{"compound": "C13H6F4I2N2S", "space_group": "P-1, No. 2", "method": "r2SCAN+rVV10", "nearest-neighbour bond length d(C–I) [Å]": 2.09}